DFT-HSE06 predicts that a gallium–oxygen divacancy in beta-gallium oxide (#12) (remark: v_Ga–v_O can rearrange into a lower defect; the host may rearrange around v_Ga(-2); v_Ga can rearrange into a lower defect) has a binding energy (positive if they attract) (Fermi level at mid-gap) of 3.50 eV.
r²SCAN+rVV10 with HSE06 band edges predicts that Bi vacancy in AcBi3S6 (P21/m) (site 2e at 0.06 0.25 0.16) (remark: further charges may be stable) has a transition level above valence band (+3/+1) of 0.28 eV, a transition level below conduction band (+3/+1) of 1.76 eV, a transition level above valence band (+1/-3) of 0.93 eV and a transition level below conduction band (+1/-3) of 1.11 eV.
DFT-r2SCAN gives ZnSc2S4 (Fd-3m) a formation energy of -1.85 eV per atom.
r²SCAN+U predicts that CaCu3Co4O12 (Im-3) has a volume of 8.9 Å³ per atom.
DFT-HSE06 gives magnesium at the yttrium position in YOF (yttrium oxyfluoride) (#14) a transition level above valence band (0/-1) of 0.99 eV and a transition level below conduction band (0/-1) of 5.67 eV.
DFT-HSE06 gives the (311) surface of GaMo4Te4Se4 (#216) (outermost layer TeSe, subsurface Ga, from the bulk band edges) an ionization energy of 5.51 eV.
DFT-r2SCAN gives the (110) surface of Nd3RuO7 (#38) (outermost layer half a plane of O, subsurface O and O, from the bulk band edges) (remark: 4f levels left out) an ionization energy of 5.86 eV.
DFT-HSE06 predicts that gadolinium at the calcium position in Ca3WO6 (tricalcium tungstate) (#14) (Wyckoff position 4e at (0.23, 0.06, 0.74)) (remark: further charges may be stable; 4f levels left out) has a transition level above valence band (+1/0) of 4.21 eV and a transition level below conduction band (+1/0) of 0.53 eV.
r²SCAN+rVV10 predicts that UTiSe4 (#10) has a magnetisation of 0.15 T and a spin polarisation at Fermi level of 100 %.
DFT-HSE06 predicts that titanium at the magnesium position complexed with the oxygen vacancy in MgO (magnesium oxide) has a transition level above valence band (+3/+2) of 2.51 eV, a transition level below conduction band (+3/+2) of 4.04 eV, a transition level above valence band (+2/+1) of 3.16 eV, a transition level below conduction band (+2/+1) of 3.38 eV, a transition level above valence band (+1/0) of 4.61 eV and a transition level below conduction band (+1/0) of 1.93 eV.
r²SCAN+rVV10 predicts that the (10-10) surface of SrAs (#189) (outermost layer Sr, subsurface 2 As, Sr and Sr2As2) has a surface energy of 1.03 J/m².
r²SCAN+rVV10 with HSE06 band edges predicts that Se vacancy in Rb2Sb2Se3S (P1) (site 1a at 0.93 0.46 0.93) (remark: further charges may be stable) has a transition level above valence band (+2/+1) of 0.58 eV, a transition level below conduction band (+2/+1) of 1.56 eV, a transition level above valence band (+1/0) of 0.77 eV and a transition level below conduction band (+1/0) of 1.37 eV.